| Formula | Case | Functional | Remark | Result |
|---|---|---|---|---|
| monoclinic HfO2 | nitrogen on the oxygen site paired with niobium on the hafnium site, charge +1, spin 1/2, on the O site with 3 Hf at a mean 2.08 Å, about C1 symmetry, nucleus: O with 3 Hf at 2.04 to 2.13 Å, 2.79 Å from the atom with the most spin | PBEsol on HSE06 geometries | this charge is never the stable one; the sign means little, as η is near 1 | quadrupole coupling eQVzz/h of ¹⁷O 0.69 MHz |
| sapphire (Al2O3) | zinc on the aluminum site paired with an oxygen vacancy defect, charge 0, spin 1/2, about C1 symmetry, nucleus: O with 4 Al at 1.85 to 2.01 Å, 4.01 Å from the atom with the most spin | r2SCAN on HSE06 geometries | - | quadrupole coupling eQVzz/h of ¹⁷O 2.85 MHz; net spin on the atom (in its Voronoi cell) 0.031 electrons |